Simulation summary

Task: estimate the r²SCAN+rVV10 result for RbDyGeBr6 [P312] (remark: 4f levels left out).
Answer: energy above hull 27 meV/atom and density 4.07 g/cm³

Q: What does DFT-r2SCAN give for DyAl [Pm-3m]?
A: The states at the Fermi level per eV per atom of its element (Dy 5d) is 0.40 and the states at the Fermi level per eV per atom of its element (Al 3p) is 0.13.